formula & system & method & IAO-derived charge on the tungsten atom [e] & IAO charge per coordinated F (avg.) [e] & q_IAO(O_oxo) [e] & IAO group charge averaged over the hydroxide ligands [e] & IAO partial charge of the most positively charged hydrogen atom [e] & net spin population (α − β) on W \\
\hline
[WOF2(OH)3]²⁻(aq) & octahedral, S = 1/2 & ωB97M-V/SMD//B3LYP-D4 with no outer waters & 1.95 & -0.70 & -0.83 & -0.57 & 0.381 & 0.95 \\